{"formula": "bare diamond(001) (2×1) surface", "case": "neutral Si atom on C's site, periodic surface cell, 1.01 nm²", "xc": "r2SCAN+rVV10", "remark": "this method missed its lab check", "segregation energy from the ninth atomic layer to the second atomic layer (negative if favourable) [eV]": -2.49, "segregation energy from the ninth atomic layer to the fourth atomic layer (between the dimer rows) (negative if favourable) [eV]": -1.43, "segregation energy from the ninth atomic layer to the sixth atomic layer (negative if favourable) [eV]": -0.06}
{"formula": "clean Ge(001)-2x1 with its in-plane lattice constant changed by −3.0%", "case": "neutral As atom on Ge's site, periodic surface cell, 1.20 nm²", "xc": "r2SCAN+rVV10", "remark": "this method missed its lab check", "segregation energy from the ninth atomic layer to the second atomic layer (negative if favourable) [eV]": -0.68}